Calculated properties

V2CuGa in P4/mmm | r2SCAN | average volume per atom 12.9 Å^3/atom
LaZn2GaGe in Imm2 | r2SCAN | electrical resistivity at 300 K 36.0 μΩ·cm
MgZnO2 in I41/amd, ε_[001] = -0.8%, uniaxial | PBEsol | average volume per atom 9.5 Å^3/atom
SrCaNI in P-6m2 | PBEsol+D3(BJ) | calculated Eg 2.15 eV
BaMo2O4 in Imma | rSCAN | net spin moment 0.00 μB/atom
Ti3Te in Pm-3n | r2SCAN (remark: without LO-TO splitting) | highest-frequency Γ mode without LO–TO splitting 303 cm⁻¹
TaVSn2 in I4mm, under 2 GPa | AM05 | average volume per atom 20.0 Å^3/atom
Hf2SnS3Se3 in P3m1, biaxially strained by +3% in the (0001) plane | r2SCAN+D3(BJ) | out-of-plane strain ε⊥ for the (0001) orientation -1.719 %
CdMg2SeTe2 in I-4m2 | LAK | directionally averaged hole effective mass (harmonic mean) 0.430 m_0
YScPtPd in F-43m | r2SCAN | calculated Eg 0.00 eV
NiCuAg2 in C2/m | LDA | density of states N(E) averaged over approximately EF ± 0.4 eV 0.691 states/eV per atom | maximum spin magnetic moment on a single atom 0.000 μ_B
BaPb3Ga4O10 in P1 | SevenNet-0 (machine-learned potential) | average volume per atom 16.3 Å^3/atom